Calculations on dissolved Be in ZrN (space group Fm-3m) (rich limits set by the pure elements or spontaneous vacancies, ignoring other compounds) with r²SCAN (remark: not checked against measurements) yield an equilibrium Ea for interstitial diffusion from the ground-state site, Zr-rich of 4.66 eV and an equilibrium Ea for interstitial diffusion from the ground-state site, N-rich of 5.66 eV. Calculations on the reaction Si-C + H2S → Si-SH + H-C of one molecule with one Si-C bond in carbon-bridged OSG (SiCOH) with bridging CH2:O = 1:3 (model Si32C16O48H32) (attack at the Si of one SiO1C3 unit, 1.9 Å bond picked for low final-state energy, leaving C attached to 2 H and 2 Si at 108°, 109° and 117° to this bond) with PBE0-D3(BJ) on r2SCAN+rVV10 geometries (remark: barely checked against measurements; the glass is a bond-switching model; probably about 0.2 eV too low, to judge by coupled cluster on molecules) yield an ETS (vs. free gas + empty glass) of 2.50 eV and a transition-state energy above the molecule's lowest state beside the bond of 2.68 eV.